r²SCAN run on wolframite-type MgWO4 (P2/c), (001) surface, 9.9 Å film (remark: doubtful: it includes the strain energy of another functional's geometry) finished: surface energy σ = 1.3 J m-2
PBEsol run on Hf2MnCo (P4/mmm), (110) surface, 4.4 Å film (remark: doubtful) finished: surface energy σ = 2.3 J m-2
PBE run on GeHfO₄ (I4̄m2), (100) slab, 3.9 Å film finished: surface energy σ = 0.7 J m-2
PBE run on orthorhombic NiSi (Pnma), (001) slab, 11.0 Å film (remark: doubtful: it includes the strain energy of another functional's geometry) finished: surface energy σ = 1.9 J m-2